{"formula": "surface-aminated monoclinic HfO2(001) with 3.8 × 10¹⁴ bridging NH2/cm² and 3.8 × 10¹⁴ bridging OH/cm², after adsorption of 7.6 × 10¹⁴ HCl/cm²", "case": "cell area 1.05 nm²", "xc": "r2SCAN+rVV10", "remark": "a rebuilt layer, which a real surface needn't reach; the starting surface has a lower form", "⟨q_Bader⟩ before modification, surface O sites taking up 1 added H [e]": -1.29, "post-modification mean Bader charge of surface O bound to 1 added H [e]": -1.31, "initial mean bond distance to back-bonded Hf neighbors, intact bonds, for surface O that takes up 1 added H [Å]": 2.000, "final mean length of surviving O–Hf back bonds at surface O coordinated by 1 added H [Å]": 2.141}